When the oxygen-hafnium pair (O_N–Hf_Al) in w-AlN is calculated with HSE06, the transition level above valence band (+2/+1) is 4.00 eV, the transition level below conduction band (+2/+1) is 1.60 eV, the transition level above valence band (+1/0) is 4.20 eV, the transition level below conduction band (+1/0) is 1.40 eV, the transition level above valence band (0/-1) is 4.87 eV and the transition level below conduction band (0/-1) is 0.73 eV.